Calculated properties

Formula	Symmetry	Functional	Remark	net magnetic moment μ [μB/atom]
Ti3CoRh2	P4/mmm	BEEF-vdW	doubtful	0.15
VAg2	Cmcm	PBEsol	not the ground state	0.57